First-principles data

formula, space group, expt., theory, remark, result
kyawthuite (BiSbO4), C2/c, -, r2SCAN+D3, the highest polar mode's, TO phonon at Γ 708 cm⁻¹
rock-salt barium monoxide, -, "zone-centre TO phonon 4.32 THz (rock salt, 300 K, inelastic neutron scattering)", PBE0, -, TO phonon at Γ 100 cm⁻¹
diamond (carbon), -, "zone-centre TO phonon 1332 cm⁻¹ (diamond, first-order Raman shift), zone-centre LO phonon 1332 cm⁻¹ (diamond)", r2SCAN0, -, TO phonon at Γ 1390 cm⁻¹; LO phonon at Γ 1390 cm⁻¹
rock-salt CaSe, Fm-3m, zone-centre TO phonon 168 cm⁻¹, PBE0, -, TO phonon at Γ 177 cm⁻¹